DFT results

Crystal & Case & Method & Remark & Result \\
\hline
the gas-phase dissociative electron attachment e⁻ + Mg(EtCp)2 → Mg(EtCp) + EtCp⁻ & - & r2SCAN-D4//ωB97X-D3(BJ) & not checked against measurements & 0 K thermochemical threshold energy 1.66 eV \\
pristine Ru(0001) & reaction Ru(EtCp)(NC4H4) → C11H12NRu* + H* (by C-H scission; Ru(EtCp)(NC4H4) = (ethylcyclopentadienyl)(pyrrolyl)ruthenium) at a full inhibitor layer of acetylacetone (enol) (bound by Hacac → C5H7O2* + ½ H2; 2.5 per nm²), 1.57 nm² cell & rev-vdW-DF2//r2SCAN+rVV10 & not checked against measurements; a spectator ligand has slipped on or left its metal; an unconfirmed saddle; other bonds change too; the inhibitors move aside, over an unknown barrier; the top may be a constrained point on the way into the layer & saddle-point energy relative to the isolated reactants 1.28 eV; reaction barrier from the adsorbed state 2.10 eV; TS energy on the inhibited surface relative to that on the uninhibited surface, each at its best site 4.34 eV \\